crystal, space group, case, functional, result, observed
La2O2Te, I4/mmm, -, DFT (r2SCAN), calculated density 6.47 g/cc; energy relative to the most stable decomposition products -220 meV per atom; cohesive energy per atom 6.46 eV per atom, -
MnRuF₆, P1̄, -, DFT (r2SCAN), calculated density 4.34 g/cc; energy relative to the most stable decomposition products -18 meV per atom; cohesive energy per atom 4.22 eV per atom, -
Ti₃Fe₃C, Fd3̄m, -, DFT (r2SCAN), calculated density 6.01 g/cc; energy relative to the most stable decomposition products 50 meV per atom; cohesive energy per atom 5.51 eV per atom; total DOS at the Fermi energy 0.65 per eV per atom, -
MgZr₂Br₆, P3̄m1, -, r2SCAN+rVV10, calculated density 5.02 g/cc; energy relative to the most stable decomposition products 22 meV per atom; cohesive energy per atom 4.08 eV per atom, -
NH₄PCl₄, C2/m, -, DFT (r2SCAN), calculated density 1.60 g/cc; energy relative to the most stable decomposition products 52 meV per atom; cohesive energy per atom 2.95 eV per atom, -
SrMg₂Br₆, P3̄1m, -, r2SCAN+rVV10, calculated density 3.84 g/cc; energy relative to the most stable decomposition products 33 meV per atom; cohesive energy per atom 3.51 eV per atom, -
Cu₄Au₂O₇, C2, -, DFT (r2SCAN), calculated density 7.90 g/cc; cohesive energy per atom 3.75 eV per atom, -
Cs₂HgMnF₆, Fm3̄m, -, r2SCAN+U, calculated density 5.99 g/cc; energy relative to the most stable decomposition products 53 meV per atom, -
Zn3MoN4, Pmn21, -, DFT (r2SCAN), calculated density 5.97 g/cc; energy relative to the most stable decomposition products -128 meV per atom; cohesive energy per atom 4.01 eV per atom, -
carborundum (SiC), Cmc2₁, -, DFT (PBE), calculated density 3.12 g/cc; energy relative to the most stable decomposition products 44 meV per atom; cohesive energy per atom 6.37 eV per atom, "SiC (hexagonal, P63mc): density 3.2 g/cm³ (300 K); SiC (phase not stated): cohesive energy 283 kcal/mol, or 6.14 eV per atom (heat of vaporization)"
Heusler GdAg₂In, -, -, DFT (PBE), calculated density 9.19 g/cc; energy relative to the most stable decomposition products -21 meV per atom; cohesive energy per atom 3.13 eV per atom; total DOS at the Fermi energy 0.43 per eV per atom, -
Cr₃AlB₂, Pmm2, no spin, DFT (r2SCAN), calculated density 5.77 g/cc; cohesive energy per atom 4.61 eV per atom; total DOS at the Fermi energy 0.929 per eV per atom, -